Simulation summary

1. amorphous InGaZnO4 of low density (5.53 g/cm³), Zn atom (bonded to 4 O at 1.92 to 2.25 Å), defect-free, quenched sample 6: LAK on r²SCAN geometries (remark: such values missed their lab check; a learned potential made the glass) nuclear quadrupole coupling constant C_Q of ⁶⁷Zn 29.5 MHz
2. amorphous InGaZnO_x (In/Ga/Zn molar ratio 1/3/6), Zn atom (bonded to 4 O; 2.39 Å from the defect) at interstitial H (charge +1; as a hydroxyl; nearest metals Zn at 2.4 Å, Ga at 2.5 Å, Zn at 2.6 Å, Zn at 2.8 Å and Zn at 2.9 Å): HSE06 on r²SCAN geometries (remark: such values missed their lab check; a learned potential made the glass) nuclear quadrupole coupling constant C_Q of ⁶⁷Zn 30.8 MHz
3. amorphous oxide of Ga and Zn in the atomic ratio 5:1, Zn atom (bonded to 4 O; 2.86 Å from the defect) at an O vacancy (charge +2; the missing O was bonded to 1 Ga and 2 Zn; nearest metals Ga at 2.3 Å, Zn at 2.9 Å, Ga at 2.9 Å, Zn at 2.9 Å and Ga at 3.3 Å): r²SCAN (remark: such values missed their lab check; a learned potential made the glass; the sign means little, as η is near 1) nuclear quadrupole coupling constant C_Q of ⁶⁷Zn -24.5 MHz, asymmetry parameter η of the electric field gradient tensor 0.99
4. amorphous oxide of In and Zn in the atomic ratio 1:2, Zn atom (bonded to 4 O; 2.57 Å from the defect) at interstitial H (charge +1; as a hydroxyl; nearest metals Zn at 2.4 Å, Zn at 2.6 Å, Zn at 2.6 Å, In at 2.7 Å and Zn at 2.8 Å): r²SCAN (remark: such values missed their lab check; a learned potential made the glass) nuclear quadrupole coupling constant C_Q of ⁶⁷Zn -15.5 MHz, asymmetry parameter η of the electric field gradient tensor 0.69
5. amorphous oxide of Ga and Zn in the atomic ratio 1:5, Zn atom (bonded to 4 O at 1.88 to 2.12 Å), pristine structure from quench run 2: r²SCAN with semicore states (remark: such values missed their lab check; a learned potential made the glass; the sign means little, as η is near 1) nuclear quadrupole coupling constant C_Q of ⁶⁷Zn -33.0 MHz
6. amorphous oxide of In and Zn in the atomic ratio 2:1, Zn atom (bonded to 5 O; 3.29 Å from the defect) at an O vacancy holding one H (charge +1; as H on metal; the missing O was bonded to 2 In and 2 Zn; nearest metals In at 2.1 Å, Zn at 2.2 Å, Zn at 2.6 Å, In at 2.6 Å and Zn at 3.3 Å): r²SCAN (remark: such values missed their lab check; a learned potential made the glass) nuclear quadrupole coupling constant C_Q of ⁶⁷Zn 18.5 MHz, asymmetry parameter η of the electric field gradient tensor 0.57
7. amorphous In-Ga-Zn oxide (In:Ga:Zn = 1:1:4), Zn atom (bonded to 4 O; 3.80 Å from the defect) at an O vacancy (charge 0; the missing O was bonded to 4 Zn; nearest metals Zn at 1.7 Å, Zn at 1.9 Å, Zn at 1.9 Å, Zn at 3.0 Å and In at 3.4 Å): LAK on r²SCAN geometries (remark: such values missed their lab check; a learned potential made the glass) nuclear quadrupole coupling constant C_Q of ⁶⁷Zn -22.4 MHz
8. amorphous oxide of In and Zn in the atomic ratio 1:1, Zn atom (bonded to 3 O and 1 H; to 4 O without the defect; 1.78 Å from the defect) at an O vacancy holding one H (charge -1; as H on metal; the missing O was bonded to 2 In and 1 Zn; nearest metals In at 1.6 Å, In at 1.8 Å, Zn at 2.3 Å, In at 3.2 Å and In at 3.3 Å): r²SCAN (remark: such values missed their lab check; a learned potential made the glass; the structure isn't a minimum in HSE06; it may ionize in a larger cell; metals trap two of the electrons, and in HSE06 such forms are almost never as stable as charge +1) nuclear quadrupole coupling constant C_Q of ⁶⁷Zn 29.8 MHz, asymmetry parameter η of the electric field gradient tensor 0.62
9. amorphous InGaZnO_x (In/Ga/Zn molar ratio 1/1/2), Zn atom (neighbours O at 1.90, 1.92, 2.02 and 2.15 Å; nearest metal Zn at 2.92 Å; 2.46 Å from the defect) at interstitial H (charge +1; as a hydroxyl; nearest metals Zn at 2.3 Å, Zn at 2.5 Å, Ga at 2.5 Å, In at 2.9 Å and Ga at 3.0 Å): r²SCAN (remark: such values missed their lab check; a learned potential made the glass) nuclear quadrupole coupling constant C_Q of ⁶⁷Zn -27.3 MHz, asymmetry parameter η of the electric field gradient tensor 0.73
10. amorphous InGaZnO_x (In/Ga/Zn molar ratio 3/1/2), Zn atom (bonded to 4 O at 1.92 to 2.29 Å), pristine structure from quench run 4: LAK on r²SCAN geometries (remark: such values missed their lab check; a learned potential made the glass) nuclear quadrupole coupling constant C_Q of ⁶⁷Zn 35.2 MHz
11. amorphous InGaZnO_x (In/Ga/Zn molar ratio 1/3/2), Zn atom (bonded to 4 O; 2.24 Å from the defect) at interstitial H (charge +1; as a hydroxyl; nearest metals Zn at 2.2 Å, Zn at 2.4 Å, Ga at 2.4 Å, Zn at 2.5 Å and Zn at 2.5 Å): r²SCAN (remark: such values missed their lab check; a learned potential made the glass) nuclear quadrupole coupling constant C_Q of ⁶⁷Zn 36.1 MHz, asymmetry parameter η of the electric field gradient tensor 0.30
12. amorphous InGaZnO_x (In/Ga/Zn molar ratio 2/1/1), Zn atom (bonded to 4 O; 2.69 Å from the defect) at interstitial H (charge -1; as H on metal; nearest metals Ga at 1.8 Å, In at 2.1 Å, Zn at 2.6 Å, Zn at 2.7 Å and In at 3.0 Å): r²SCAN (remark: such values missed their lab check; a learned potential made the glass; usually not the lowest form at this charge) nuclear quadrupole coupling constant C_Q of ⁶⁷Zn -20.7 MHz, asymmetry parameter η of the electric field gradient tensor 0.39
13. amorphous oxide of Ga and Zn in the atomic ratio 1:1, Zn atom (bonded to 4 O; 3.30 Å from the defect) at interstitial H (charge -1; as H on metal; nearest metals Zn at 1.7 Å, Zn at 1.9 Å, Ga at 2.4 Å, Ga at 3.2 Å and Zn at 3.3 Å): HSE06 on r²SCAN geometries (remark: such values missed their lab check; a learned potential made the glass; usually not the lowest form at this charge; the sign means little, as η is near 1) nuclear quadrupole coupling constant C_Q of ⁶⁷Zn -22.5 MHz
14. amorphous In-Zn oxide (In:Zn = 1:3), Zn atom (bonded to 4 O; 2.74 Å from the defect) at interstitial H (charge -1; as H on metal; nearest metals Zn at 1.6 Å, Zn at 1.7 Å, In at 2.7 Å, Zn at 2.7 Å and In at 2.8 Å): r²SCAN (remark: such values missed their lab check; a learned potential made the glass; usually not the lowest form at this charge; the sign means little, as η is near 1) nuclear quadrupole coupling constant C_Q of ⁶⁷Zn 26.6 MHz, asymmetry parameter η of the electric field gradient tensor 0.94
15. amorphous InGaZnO_x (In/Ga/Zn molar ratio 5/1/6), Zn atom (bonded to 5 O; 3.35 Å from the defect) at interstitial H (charge -1; as H on metal; nearest metals In at 1.9 Å, Zn at 1.9 Å, Zn at 3.0 Å, In at 3.1 Å and In at 3.3 Å): r²SCAN (remark: such values missed their lab check; a learned potential made the glass; usually not the lowest form at this charge; the sign means little, as η is near 1) nuclear quadrupole coupling constant C_Q of ⁶⁷Zn -16.2 MHz, asymmetry parameter η of the electric field gradient tensor 0.97
16. amorphous In-Ga-Zn oxide (In:Ga:Zn = 4:2:3), Zn atom (bonded to 5 O; 3.91 Å from the defect) at an O vacancy holding one H (charge -1; as H on metal; the missing O was bonded to 3 In; nearest metals In at 1.7 Å, In at 2.1 Å, In at 2.3 Å, Ga at 3.0 Å and Zn at 3.1 Å): LAK on r²SCAN geometries (remark: such values missed their lab check; a learned potential made the glass; it may ionize in a larger cell; metals trap two of the electrons, and in HSE06 such forms are almost never as stable as charge +1) nuclear quadrupole coupling constant C_Q of ⁶⁷Zn -16.1 MHz
17. amorphous oxide of In and Zn in the atomic ratio 1:5, Zn atom (bonded to 4 O at 1.91 to 1.99 Å), pristine structure from quench run 1: HSE06 on r²SCAN geometries (remark: such values missed their lab check; a learned potential made the glass) nuclear quadrupole coupling constant C_Q of ⁶⁷Zn 14.6 MHz